formula & space group & system & theory & mean outward displacement of first-shell atoms from the defect site [Å] & largest host-atom relaxation distance [Å] \\
\hline
CN₂Ti₃ & P3̄m1 & neutral nitrogen vacancy (V_N), 24-atom cell & DFT-PBE & 0.067 & 0.073 \\